First-principles data

| compound | case | functional | remark | result |
|---|---|---|---|---|
| amorphous In-Ga-O with In:Ga = 1:5 | Ga atom (neighbours O at 1.79, 1.85 and 2.00 Å; H at 1.52 Å; nearest metal Ga at 3.18 Å; 1.52 Å from the defect) at an O vacancy holding one H (charge -1; as H on metal; the missing O was bonded to 1 In and 2 Ga; nearest metals Ga at 1.8 Å, In at 2.1 Å, Ga at 2.1 Å, Ga at 3.4 Å and Ga at 3.6 Å) | LAK on r2SCAN geometries | such values missed their lab check; a learned potential made the glass; metals trap two of the electrons, and in HSE06 such forms are almost never as stable as charge +1 | ⁷¹Ga NMR quadrupolar coupling parameter C_Q 38.0 MHz; EFG tensor asymmetry 0.85 |
| amorphous Ga-Zn-O with Ga:Zn = 2:1 | Ga atom (bonded to 4 O; 3.90 Å from the defect) at interstitial H (charge -1; as H on metal; nearest metals Ga at 1.5 Å, Ga at 3.3 Å, Zn at 3.3 Å, Ga at 3.3 Å and Ga at 3.4 Å) | r²SCAN | such values missed their lab check; a learned potential made the glass; usually not the lowest form at this charge; includes a lasting rearrangement of the glass | ⁷¹Ga NMR quadrupolar coupling parameter C_Q 19.3 MHz; EFG tensor asymmetry 0.53 |
| amorphous In-Ga-Zn oxide (In:Ga:Zn = 1:4:1) | Ga atom (bonded to 4 O at 1.82 to 1.86 Å) (the highest in coupling of 3 such), defect-free, quenched sample 3 | r2SCAN with semicore states | such values missed their lab check; a learned potential made the glass | ⁷¹Ga NMR quadrupolar coupling parameter C_Q 22.9 MHz |
| amorphous Ga-Zn-O with Ga:Zn = 5:1 | Ga atom (bonded to 5 O; to 4 O without the defect; 1.77 Å from the defect) at an O vacancy (charge +2; the missing O was bonded to 3 Ga; nearest metals Ga at 1.8 Å, Ga at 2.0 Å, Ga at 2.4 Å, Ga at 3.2 Å and Ga at 3.2 Å) | r²SCAN | such values missed their lab check; a learned potential made the glass | ⁷¹Ga NMR quadrupolar coupling parameter C_Q -6.4 MHz; EFG tensor asymmetry 0.69 |
| amorphous Ga2O3 | Ga atom (bonded to 5 O at 1.87 to 2.03 Å) (the higher in coupling of 2 such), defect-free, quenched sample 7 | r2SCAN with semicore states | such values missed their lab check; a learned potential made the glass | ⁷¹Ga NMR quadrupolar coupling parameter C_Q 21.6 MHz |
| a-In–Ga–Zn–O with cation ratio In:Ga:Zn = 1:2:1 | Ga atom (bonded to 4 O at 1.81 to 1.88 Å) (the 2nd highest in coupling of 3 such), defect-free, quenched sample 6 | r2SCAN with semicore states | such values missed their lab check; a learned potential made the glass | ⁷¹Ga NMR quadrupolar coupling parameter C_Q 13.3 MHz |